First-principles data

| crystal | case | functional | remark | result |
|---|---|---|---|---|
| Fe–Sn pair (neutral atoms, isolated) | lowest-energy spin-unrestricted solution found | scalar-relativistic PBE0 | unlike r2SCAN's | excess of α over β electrons at an interatomic distance of 0.3 Å 2; excess of α over β electrons at an interatomic distance of 0.5 Å 0.00; excess of α over β electrons at an interatomic distance of 0.7 Å 0.00; excess of α over β electrons at an interatomic distance of 1.2 Å 2 |
| an isolated pair of neutral Cr and Cs atoms | lowest electronic state found, spin-unrestricted | scalar-relativistic MP2 | unlike r2SCAN's | excess of α over β electrons at an interatomic distance of 1.6 Å 5 |
| Rb–Ag pair (neutral atoms, isolated) | lowest-energy spin-unrestricted solution found | scalar-relativistic LDA | unlike r2SCAN's | excess of α over β electrons at an interatomic distance of 0.6 Å 0.00; excess of α over β electrons at an interatomic distance of 0.7 Å 0.00 |
| an isolated pair of neutral Te and La atoms | lowest electronic state found, spin-unrestricted | scalar-relativistic r2SCAN | - | excess of α over β electrons at an interatomic distance of 0.8 Å 3; excess of α over β electrons at an interatomic distance of 1 Å 3; excess of α over β electrons at an interatomic distance of 1.1 Å 3; excess of α over β electrons at an interatomic distance of 1.2 Å 1; excess of α over β electrons at an interatomic distance of 1.3 Å 3; excess of α over β electrons at an interatomic distance of 1.4 Å 3 |
| Ti–Zn pair (neutral atoms, isolated) | lowest-energy spin-unrestricted solution found | scalar-relativistic r2SCAN | - | excess of α over β electrons at an interatomic distance of 1.8 Å 4; excess of α over β electrons at an interatomic distance of 2 Å 4; excess of α over β electrons at an interatomic distance of 2.2 Å 4; excess of α over β electrons at an interatomic distance of 2.4 Å 4 |
| an isolated pair of neutral Na and Nb atoms | lowest electronic state found, spin-unrestricted | scalar-relativistic LDA | unlike r2SCAN's | excess of α over β electrons at an interatomic distance of 0.2 Å 0.00; excess of α over β electrons at an interatomic distance of 1.1 Å 0.00; excess of α over β electrons at an interatomic distance of 2 Å 4; excess of α over β electrons at an interatomic distance of 2.2 Å 4; excess of α over β electrons at an interatomic distance of 2.4 Å 4 |
| Xe + Xe system (two neutral atoms in free space) | lowest-energy spin-unrestricted solution found | scalar-relativistic r2SCAN | - | excess of α over β electrons at an interatomic distance of 4 Å 0.00 |
| Fe–Kr pair (neutral atoms, isolated) | lowest-energy spin-unrestricted solution found | scalar-relativistic Hartree-Fock | unlike r2SCAN's | excess of α over β electrons at an interatomic distance of 0.35 Å 4; excess of α over β electrons at an interatomic distance of 0.5 Å 2; excess of α over β electrons at an interatomic distance of 1.3 Å 4; excess of α over β electrons at an interatomic distance of 1.4 Å 4; excess of α over β electrons at an interatomic distance of 1.5 Å 4; excess of α over β electrons at an interatomic distance of 1.6 Å 4 |
| Ar–Hf pair (neutral atoms, isolated) | lowest-energy spin-unrestricted solution found | scalar-relativistic Hartree-Fock | unlike r2SCAN's | excess of α over β electrons at an interatomic distance of 0.45 Å 2; excess of α over β electrons at an interatomic distance of 0.5 Å 2; excess of α over β electrons at an interatomic distance of 0.6 Å 2; excess of α over β electrons at an interatomic distance of 0.7 Å 2; excess of α over β electrons at an interatomic distance of 0.8 Å 2; excess of α over β electrons at an interatomic distance of 0.9 Å 2 |
| Ti–Cd pair (neutral atoms, isolated) | lowest-energy spin-unrestricted solution found | scalar-relativistic r2SCAN | the basis may hold a barely bound electron too tightly | excess of α over β electrons at an interatomic distance of 0.25 Å 2 |
| Cd–Ir pair (neutral atoms, isolated) | lowest-energy spin-unrestricted solution found | scalar-relativistic r2SCAN | - | excess of α over β electrons at an interatomic distance of 1 Å 1; excess of α over β electrons at an interatomic distance of 1.3 Å 1; excess of α over β electrons at an interatomic distance of 1.4 Å 1; excess of α over β electrons at an interatomic distance of 1.5 Å 1; excess of α over β electrons at an interatomic distance of 1.6 Å 1; excess of α over β electrons at an interatomic distance of 1.8 Å 1 |
| N–Al pair (neutral atoms, isolated) | lowest-energy spin-unrestricted solution found | scalar-relativistic r2SCAN | - | excess of α over β electrons at an interatomic distance of 0.8 Å 0.00; excess of α over β electrons at an interatomic distance of 0.9 Å 0.00; excess of α over β electrons at an interatomic distance of 1 Å 0.00; excess of α over β electrons at an interatomic distance of 1.5 Å 2 |
| Si–Ca pair (neutral atoms, isolated) | lowest-energy spin-unrestricted solution found | scalar-relativistic r2SCAN | - | excess of α over β electrons at an interatomic distance of 1 Å 0.00; excess of α over β electrons at an interatomic distance of 1.1 Å 0.00; excess of α over β electrons at an interatomic distance of 1.2 Å 0.00; excess of α over β electrons at an interatomic distance of 1.3 Å 0.00; excess of α over β electrons at an interatomic distance of 1.4 Å 0.00; excess of α over β electrons at an interatomic distance of 1.5 Å 0.00 |
| Mg–Ru pair (neutral atoms, isolated) | lowest-energy spin-unrestricted solution found | scalar-relativistic CCSD(T) | unlike r2SCAN's | excess of α over β electrons at an interatomic distance of 0.25 Å 0.00; excess of α over β electrons at an interatomic distance of 0.3 Å 0.00; excess of α over β electrons at an interatomic distance of 0.7 Å 4 |
| an isolated pair of neutral Mg and K atoms | lowest electronic state found, spin-unrestricted | scalar-relativistic r2SCAN | - | excess of α over β electrons at an interatomic distance of 0.9 Å 1; excess of α over β electrons at an interatomic distance of 1 Å 1; excess of α over β electrons at an interatomic distance of 1.1 Å 1; excess of α over β electrons at an interatomic distance of 1.2 Å 1; excess of α over β electrons at an interatomic distance of 1.3 Å 1; excess of α over β electrons at an interatomic distance of 1.4 Å 1 |
| Ne–Ir pair (neutral atoms, isolated) | lowest-energy spin-unrestricted solution found | scalar-relativistic r2SCAN | - | excess of α over β electrons at an interatomic distance of 1.3 Å 1; excess of α over β electrons at an interatomic distance of 1.4 Å 1; excess of α over β electrons at an interatomic distance of 1.5 Å 1; excess of α over β electrons at an interatomic distance of 1.6 Å 1; excess of α over β electrons at an interatomic distance of 1.8 Å 1; excess of α over β electrons at an interatomic distance of 2 Å 3 |
| Sr–Ta pair (neutral atoms, isolated) | lowest-energy spin-unrestricted solution found | scalar-relativistic r2SCAN | spin-contaminated, so the true ground state's may differ | excess of α over β electrons at an interatomic distance of 2.4 Å 5; excess of α over β electrons at an interatomic distance of 2.6 Å 5 |
| C–Ar pair (neutral atoms, isolated) | lowest-energy spin-unrestricted solution found | scalar-relativistic LDA | unlike r2SCAN's | excess of α over β electrons at an interatomic distance of 0.1 Å 2; excess of α over β electrons at an interatomic distance of 0.15 Å 0.00 |
| P–Ga pair (neutral atoms, isolated) | lowest-energy spin-unrestricted solution found | scalar-relativistic r2SCAN | - | excess of α over β electrons at an interatomic distance of 0.5 Å 0.00; excess of α over β electrons at an interatomic distance of 0.6 Å 0.00; excess of α over β electrons at an interatomic distance of 0.7 Å 0.00; excess of α over β electrons at an interatomic distance of 0.8 Å 0.00; excess of α over β electrons at an interatomic distance of 0.9 Å 0.00; excess of α over β electrons at an interatomic distance of 1 Å 0.00 |
| Li + Li system (two neutral atoms in free space) | lowest-energy spin-unrestricted solution found | scalar-relativistic r2SCAN | - | excess of α over β electrons at an interatomic distance of 1.2 Å 2; excess of α over β electrons at an interatomic distance of 1.3 Å 2; excess of α over β electrons at an interatomic distance of 1.4 Å 0.00; excess of α over β electrons at an interatomic distance of 1.5 Å 0.00; excess of α over β electrons at an interatomic distance of 1.6 Å 0.00; excess of α over β electrons at an interatomic distance of 1.8 Å 0.00 |
| Cd–La pair (neutral atoms, isolated) | lowest-energy spin-unrestricted solution found | scalar-relativistic PBE0 | unlike r2SCAN's | excess of α over β electrons at an interatomic distance of 0.6 Å 3; excess of α over β electrons at an interatomic distance of 1 Å 3 |
| Ar–Ba pair (neutral atoms, isolated) | lowest-energy spin-unrestricted solution found | scalar-relativistic PBE0 | unlike r2SCAN's | excess of α over β electrons at an interatomic distance of 1 Å 0.00; excess of α over β electrons at an interatomic distance of 1.2 Å 2; excess of α over β electrons at an interatomic distance of 1.3 Å 2; excess of α over β electrons at an interatomic distance of 1.5 Å 0.00 |
| an isolated pair of neutral As and Y atoms | lowest electronic state found, spin-unrestricted | scalar-relativistic r2SCAN | - | excess of α over β electrons at an interatomic distance of 0.7 Å 2; excess of α over β electrons at an interatomic distance of 0.8 Å 2; excess of α over β electrons at an interatomic distance of 0.9 Å 2; excess of α over β electrons at an interatomic distance of 1 Å 2; excess of α over β electrons at an interatomic distance of 1.1 Å 2; excess of α over β electrons at an interatomic distance of 1.2 Å 2 |
| an isolated pair of neutral Ge and Cs atoms | lowest electronic state found, spin-unrestricted | scalar-relativistic LDA | unlike r2SCAN's | excess of α over β electrons at an interatomic distance of 0.5 Å 3 |